- β-silicon nitride in P6_3/m, complex of substitutional magnesium on the silicon site and antisite silicon on the nitrogen sublattice, 0 charge state, spin-1/2, at the N site with 3 Si neighbors at an average distance of 1.73 Å, near-Cs symmetry: r2SCAN on HSE06 geometries net spin on all the Mg atoms 0.13 electrons, net spin on all the N atoms 0.28 electrons, net spin on all the Si atoms 0.59 electrons